RPBE predicts that gamma-CuBr has a K_0 of 34 GPa. In the lab, it shows a bulk modulus of 38.7 GPa.

revPBE gives iridarsenite (IrAs2) an E_form of -0.4 eV atom⁻¹.